Computed values

one CO molecule on free-standing monolayer h-BN with a triangular nine-atom hole (six B and three N) whose 9 rim atoms each carry one H, permeation TS; r2SCAN+rVV10; harmonic wavenumber of the guest with the sheet held still (highest mode): 2159 cm-1; harmonic wavenumber of the guest with the sheet held still (2nd highest mode): 131 cm-1; harmonic wavenumber of the guest with the sheet held still (3rd highest mode): 106 cm-1
dissociation of adsorbed OH into H* and O* on Ir(111) at an O precoverage of 9.7 nm⁻², periodic surface cell of 1.03 square nanometres; rev-vdW-DF2 (remark: not checked against measurements; the layer rearranges into a higher form than its reference, and a lower one may exist; the search may have missed a lower arrangement of the layer); reaction energy (each species adsorbed separately): 0.85 eV
diamond cubic Si (Fd-3m), Ta on Si's site, neutral, 1 unpaired electron; HSE06 (partly with r2SCAN force constants) + T-matrix and Boltzmann transport (remark: the same calculation in r2SCAN missed its lab check; leaves out scattering by the defect's spin or reorientation; rough, as its electronic state depends on the k-points); threshold defect concentration (lowering the lattice thermal conductivity at 300 K by 10%): 1.1e+18 cm⁻³; threshold defect concentration (lowering the lattice thermal conductivity at 300 K by 50%): 2.9e+19 cm⁻³
clean Ru(0001), tricarbonyl(1,3-cyclohexadiene)ruthenium adsorbed on a full inhibitor layer of aniline (bound by aniline → C6H6N* + ½ H2; 1.9 per nm²), less one molecule per cell,, 1.57 nm² periodic slab model; optB88-vdW//r2SCAN+rVV10 (remark: not checked against measurements); molecular adsorption energy (negative if bound): -3.60 eV
low-density non-crystalline InGaZnO₄ (mass density 4.75 g/cm³), Ga atom (bonded to 4 O; 3.71 Å from the defect) at interstitial H (charge -1; as H on metal; nearest metals Zn at 1.6 Å, Zn at 1.7 Å, Ga at 3.7 Å, In at 3.8 Å and Zn at 3.9 Å); DFT (r2SCAN) (remark: not checked against measurements; a learned potential made the glass; usually not the lowest form at this charge; includes a lasting rearrangement of the glass; without the cell's charged background, about 0.2 eV higher per unit of positive charge; with the core hole its sign may differ); initial-state Ga 1s binding-energy shift (relative to its element's mean in the defect-free film): -0.30 eV; initial-state Ga 1s binding-energy shift (relative to the same atom without the defect): 0.07 eV
C-type scandium(III) oxide, oxygen–scandium divacancy (V(O)–V(Sc)), minimum-energy configuration at every charge state; DFT (r2SCAN) (remark: its two charges lie on unlike sites or axes; not checked against measurements); transition level above valence band (-1/-2): 3.84 eV; pressure coefficient of the transition level's height above the valence band (-1/-2): 8 meV/GPa; pressure coefficient of the transition level's depth below the conduction band (-1/-2): 0 meV/GPa
gaseous SiHFBr, name: bromofluorosilyl radical; r2SCAN-D4//ωB97X-D3(BJ) (remark: not checked against measurements); vertical ionization energy: 9.13 eV; vertical electron affinity: 1.19 eV; adiabatic electron affinity: 2.00 eV; anion vertical detachment energy: 2.64 eV
atomic H adsorbed on Si0.5Ge0.5(100)-(2×1), with one Cl on each dimer atom, surface coverage 0.82 /nm²; rev-vdW-DF2//r2SCAN+rVV10 (remark: not checked against measurements; one random arrangement of the alloy; a bond of the surface opens); adsorption energy (negative if bound): -1.63 eV; adsorption energy (against half a free H2 molecule): 0.80 eV
aluminum nitride (AlN) (F-43m), substitutional P on the N site at the (111) intrinsic stacking fault, 0 charge state, referenced to the corresponding site in the bulk; r2SCAN (VASP) (remark: not checked against measurements); site energy (0.3 Å from the fault's middle towards the anion face, in hexagonal stacking): 0.238 eV; site energy (2.2 Å from the fault's middle towards the cation face, in hexagonal stacking): 0.138 eV; site energy (2.8 Å from the fault's middle towards the anion face, in cubic stacking): 0.056 eV; site energy (4.7 Å from the fault's middle towards the cation face, in cubic stacking): -0.039 eV; site energy (12.3 Å from the fault's middle towards the cation face, in cubic stacking): 0.005 eV
HF₂⁻ attack in water that cleaves the Ge–O bond of Ge(OH)₂F-OSiH₃ (a molecular model of SiGe oxide), 3 additional explicit water molecules, 1 M etchant, associative mechanism; r2SCAN-D4/SMD//B3LYP-D4 (remark: this method missed its lab check; the change with temperature is unreliable); log10 of the Eyring rate per bond in s⁻¹ (80 °C, 1 mol/L of etchant): 8.3
vapor-phase conversion of Zn(C₂H₅)₂ and OH into Zn(C₂H₄)(C₂H₅) and H₂O by an abstraction mechanism; ωB97M-V//ωB97X-D3(BJ) (remark: this method missed its lab check on activation energies); activation enthalpy at 298 K (from separated reactants, doublet path): -92.1 kJ/mol
initially bare rutile TiO2(110), after adsorbing 7.8 HF per nm², 1.15 nm² cell; HSE06//r2SCAN+rVV10 (remark: a rebuilt layer, which a real surface needn't reach; sensitive to the slab's thickness); highest occupied level of the slab's upper half (relative to vacuum): -8.17 eV; lowest unoccupied level of the slab's upper half (relative to vacuum): -4.62 eV
Ga-doped wurtzite Al₀.₆₇Sc₀.₃₃N with Ga on 8.33% of cation sites, biaxially strained (0%) (0001) film, single Al₂₈Sc₁₆Ga₄N₄₈ SQS, coherent polarization reversal through the layered hexagonal phase; DFT (LDA) (remark: not checked against measurements); switching barrier: 198.8 meV per formula unit; energy of the reversed state relative to the start, with the dopants left in place: 2.3 meV per formula unit
amorphous SiO₂ surface bearing 4.1 OH groups per nm², bis(acetylacetonato)dicarbonylruthenium adsorbed on a full inhibitor layer of bis(dimethylamino)dimethylsilane (bound by SiMe2(NMe2)2 + H* → SiC4H12N* + C2H7N; 2.1 per nm²), 1.45 nm² periodic slab model; transition-state theory on ωB97M-V//r2SCAN+rVV10 (remark: not checked against measurements; one patch of a glass that a learned potential made; the slab has a lower form; with estimated vibrations); Arrhenius activation energy of molecular desorption (250 °C): 0.76 eV; log10 of the rate constant of molecular desorption in s⁻¹ (150 °C): 9.7; log10 of the rate constant of molecular desorption in s⁻¹ (250 °C): 11.4; log10 of the rate constant of molecular desorption in s⁻¹ (350 °C): 12.6
bare (-111) surface of monoclinic HfO₂, ligand transfer O* + NbF5 → O-NbF4* + F*, which hands F to a top Hf atom (originally bonded to 6 O), in-plane supercell area: 1.31 nm2; ωB97M-V//r2SCAN+rVV10 (remark: not checked against measurements; a higher saddle may lie on the way); activation barrier (from the adsorbed state): 0.49 eV; transition-state energy (relative to the separated reactants): -3.09 eV; reverse barrier: 0.40 eV
the gas-phase ion-pair formation e⁻ + Me2C=CH2 → CH3C(CH)CH3⁺ (rearranged) + H⁻ + e⁻, parent molecule: isobutene; ωB97M-V//ωB97X-D3(BJ) (remark: not checked against measurements); thermochemical threshold energy at 0 K: 10.96 eV